Computed values

## α-cristobalite SiO$_2$(101) with single silanols (one OH per surface Si) at 4.9 per nm², reaction O-Mo(NtBu)2(NMe2)* + H → O-Mo(NtBu)2(NMeCH2)* + H2 (hydrogen abstraction by a radical; following O-H* + Mo(NtBu)2(NMe2)2 → O-Mo(NtBu)2(NMe2)* + HNMe2; the grafted Mo is bonded to one O of the surface), 1.63 nm² cell
rev-vdW-DF2//r2SCAN+rVV10 results
remark: not checked against measurements; no saddle was found
overall barrier (largest rise from any state to a later one, desorption included): 0.05 eV

## Si(100)-2×1 with the dangling bond of every dimer atom saturated by one F, etch step (*Si)2(*SiF)Si• + Br2(g) → (*Si)2(*SiF)SiBr + Br(g) (the dangling bond taking Br from Br2), 1.18 nm² cell
r2SCAN+rVV10 results
remark: this method missed its lab check on barriers; no saddle was found; other bonds change too; semilocal DFT tends to lower or remove radicals' barriers
overall barrier (largest rise from any state to a later one, desorption included): 1.76 eV